With MACE-MPA-0 (machine-learned potential), we obtain for Nb<sub>2</sub>Mo<sub>2</sub>CN<sub>3</sub> (#156) (uniaxial strain ∥ [0001]: +2.4%, transverse dimensions constant) a ΔE vs. the undeformed cell of 12.12 meV per atom and a uniaxial stress (+ tensile, − compressive) of 14.79 GPa.
With DFT (PBEsol), we obtain for MgCdH<sub>4</sub>F<sub>8</sub> (#22) a volume of 9.3 A^3/atom.
Calculations on Ge<sub>2</sub>Bi<sub>2</sub>Te<sub>5</sub> (#8) with DFT (PBEsol) yield a volume of 31.3 A^3/atom.
Calculations on MoRu8 (I4/mmm) with DFT (r2SCAN) (remark: doubtful) yield a mass density of 12.06 g/cm³.
With DD-RSH-CAM, we obtain for Ga<sub>3</sub>Se<sub>2</sub>S (#156) ((0001)-plane biaxial strain: +1.5%, cell clamped out of plane) a calculated band gap of 1.86 eV.
Calculations on Sc<sub>5</sub>Sb<sub>4</sub>O (#71) with MACE-MPA-0 (machine-learned potential) yield a volume of 22.5 A^3/atom.
Calculations on Zn3CdGa2N2O4 (P1) (+1.5% uniaxial strain along [100]) with DFT (r2SCAN) yield a cell length a of 5.401 Å, a length of lattice vector b of 5.616 Å, a c of 5.669 Å, a mass density of 5.986 g/cm³, an avg. NN distance r<sub>NN</sub> of 1.946 Å and a smallest first-neighbour distance of nitrogen of 1.884 Å.
Calculations on SbAlF6 (R-3) with PET-OMat-S (machine-learned potential) yield a G<sub>Hill</sub> of 23.07 GPa, an E<sub>Hill</sub> of 48.76 GPa, a single-crystal elastic constant C11 of 46.34 GPa, a single-crystal elastic constant C12 of -13.52 GPa, a single-crystal elastic constant C13 of 15.30 GPa and a single-crystal elastic constant C33 of 56.01 GPa.
Calculations on C8H9NSe (P-1) (at 1.5 GPa) with r2SCAN+D3(BJ) yield a length of lattice vector b of 7.923 Å, a c of 7.968 Å, a mass density of 1.885 g/cm³, an avg. NN distance r<sub>NN</sub> of 1.149 Å, a smallest first-neighbour distance of carbon of 1.080 Å and a largest C–ligand distance in the first coordination shell of 1.495 Å.
Calculations on C<sub>3</sub>S<sub>2</sub> (#64) with r2SCAN+D3(BJ) (remark: doubtful) yield a hole conductivity effective mass (directional harmonic mean) of 0.879 m_0.
With vdW-DF3-opt2, we obtain for ordered TiS<sub>1.5</sub>Te<sub>0.5</sub> (#156) a DOS near E<sub>F</sub> (about ±0.2 eV) of 0.368 states/eV per atom.
With DFT (PBEsol), we obtain for HfTiCoIn (P4mm) (+1% uniaxial strain along [110]) a ⟨ε<sub>⊥</sub>⟩ of -0.446 %.
Calculations on Zr<sub>4</sub>P (#221) with DFT (r2SCAN) yield a calculated band gap of 0.00 eV.
Calculations on Ir3GaC (Pm-3m) with SOGGA yield a formation enthalpy of 0.35 eV/atom.
With DFT (PBEsol), we obtain for Zr<sub>4</sub>C<sub>3</sub>P (#166) a wavenumber of the lowest-lying optical phonon at the Brillouin zone centre (negative if imaginary) of 121.6 cm⁻¹.
Calculations on Mn<sub>3</sub>Rh (#115) with BEEF-vdW (remark: doubtful: it includes the strain energy of another functional's geometry) yield a formation enthalpy of -0.04 eV/atom.